First-principles data

monoclinic Cu2 Ni3 Sn2 (0 1 0) in #8, film 5.8 angstroms in thickness | HSE06 | density of states within about 0.2 eV of the Fermi level 0.295 states/eV per atom
monoclinic Rh1 Sc4 Zr1 in #12 | BEEF-vdW | density of states within about 0.2 eV of the Fermi level 1.024 states/eV per atom
orthorhombic Co1 Ge2 Y1 (0 0 1) in #63, film 6.1 angstroms in thickness | r2SCAN | density of states within about 0.2 eV of the Fermi level 0.582 states/eV per atom
trigonal La2 Pd6 Sn1 in #164 | HSE06 | density of states within about 0.2 eV of the Fermi level 0.485 states/eV per atom
cubic Ag1 Cu1 Hf1 In1 (1 1 0) in #216, film 6.9 angstroms in thickness | optB88-vdW | density of states within about 0.2 eV of the Fermi level 0.721 states/eV per atom
hexagonal Ge2 In3 La3 Ni1 (10-10) in #189, film 19.4 angstroms in thickness | optB88-vdW | density of states within about 0.2 eV of the Fermi level 0.552 states/eV per atom
cubic Cu1 Ni4 Se8 (0 0 1) in #216, film 14.8 angstroms in thickness | HSE12 | density of states within about 0.2 eV of the Fermi level 0.177 states/eV per atom
bcc sodium (1 1 1), film 4.8 angstroms in thickness | r2SCAN (remark: doubtful) | density of states within about 0.2 eV of the Fermi level 0.518 states/eV per atom
tetragonal Ge3 La2 O2 Sc4 (1 0 1) in #139, film 8.4 angstroms in thickness | PBEsol | density of states within about 0.2 eV of the Fermi level 0.667 states/eV per atom
In3Cu2Co2Sb3 in P3m1, (11-20) surface, 6.2 Å film | HSE06 | density of states within about 0.2 eV of the Fermi level 0.294 states/eV per atom
rhombohedral Ag4 Se5 Sn2 (10-11) in #166, film 7.2 angstroms in thickness | SCAN+rVV10 | density of states within about 0.2 eV of the Fermi level 0.532 states/eV per atom
Ag4Cu in I4/m, (100) surface, 9.5 Å film | HSE06 (remark: doubtful) | density of states within about 0.2 eV of the Fermi level 0.222 states/eV per atom
monoclinic Pt1 S2 Se2 Ta1 in #8, isolated sheet, 1L | HSE12s | density of states within about 0.2 eV of the Fermi level 0.573 states/eV per atom
WSnS4 in Pmmn, sheet, 1 layer | vdW-DF3-opt1 | density of states within about 0.2 eV of the Fermi level 0.354 states/eV per atom
trigonal In2 Sn7 in #162 | HSE06 | density of states within about 0.2 eV of the Fermi level 0.410 states/eV per atom
HfZrCoSi2 in I-4m2, (100) surface, 7.6 Å film | PBEsol | density of states within about 0.2 eV of the Fermi level 0.948 states/eV per atom | largest spin moment on one atom 0.000 μB | spin polarisation near the Fermi level -4.11 %
CaAl4 in I4/mmm | r2SCAN | density of states within about 0.2 eV of the Fermi level 0.269 states/eV per atom
hexagonal Ge1 N1 Sc2 (11-20) in #194, film 8.0 angstroms in thickness | LDA | density of states within about 0.2 eV of the Fermi level 0.644 states/eV per atom
tetragonal Ge2 Nb1 Si4 W2 in #107 | optB86b-vdW | density of states within about 0.2 eV of the Fermi level 0.234 states/eV per atom
orthorhombic Ag3 Au4 La2 (0 0 1) in #69, film 7.2 angstroms in thickness | PBEsol (remark: doubtful) | density of states within about 0.2 eV of the Fermi level 0.518 states/eV per atom
CuGePSe in R3m, (11-20) surface, 17.3 Å film | PBEsol | density of states within about 0.2 eV of the Fermi level 0.193 states/eV per atom
orthorhombic Au8 Cu1 In2 (0 0 1) in #71, film 11.8 angstroms in thickness | r2SCAN | density of states within about 0.2 eV of the Fermi level 0.352 states/eV per atom
monoclinic C5 Ta2 Zr3 (1 0 0) in #12, film 14.0 angstroms in thickness | AM05 | density of states within about 0.2 eV of the Fermi level 0.412 states/eV per atom
tetragonal Al4 Co1 Gd2 Ge2 (1 0 1) in #139, film 8.0 angstroms in thickness | HSE12s | density of states within about 0.2 eV of the Fermi level 0.264 states/eV per atom | spin polarisation near the Fermi level 10.23 % | largest spin moment on one atom 7.190 μB